{"formula": "V₂Ni₆Rh", "sg": "C2/m", "xc": "r²SCAN", "cell volume per atom [Å³ per atom]": 11.2}
{"formula": "La₂TaPt₄Ge₃", "sg": "P4̄m2", "xc": "r²SCAN", "interband contribution to ε_2 at 3 eV": 16, "interband contribution to ε_2 at 5 eV": 9.3}
{"formula": "Ba₂CaPbSe₄", "sg": "P2/m", "xc": "r²SCAN + spin-orbit coupling", "valence-band spin splitting Δ_v [meV]": 0.00, "linear-in-k valence-band spin-splitting parameter [eV Å]": 0.00, "conduction-band spin splitting Δ_c [meV]": 0.00, "spin-splitting parameter α of the conduction band [eV Å]": 0.00}
{"formula": "Cs3SnCl6", "sg": "P21/c", "xc": "r²SCAN+rVV10", "band center ε_3p − E_VBM of occupied Cl states [eV]": -3.20}